Simulation summary

Si, substitutional N adjacent to substitutional N (NSi–NSi), charge 0, D3d symmetry, local vibrational mode: the 2nd highest of 2, shared by the defect's N and N, 2-fold degenerate | DFT (r2SCAN) | harmonic frequency: 675 cm⁻¹ | harmonic wavenumber for a supercell of 64 lattice sites with single-k-point sampling: 667 cm⁻¹ | harmonic vibrational wavenumber after double ¹⁴N → ¹⁵N substitution of the defect's two N atoms: 657 cm⁻¹
alpha-quartz SiO2 (P3221), B on Si's site next to interstitial F, charge -1, C1 symmetry, local vibrational mode: the 3rd highest of 4, in a phonon gap | HSE06 at r2SCAN's lattice (remark: its lab check passed, but had no case like this) | harmonic frequency: 954 cm⁻¹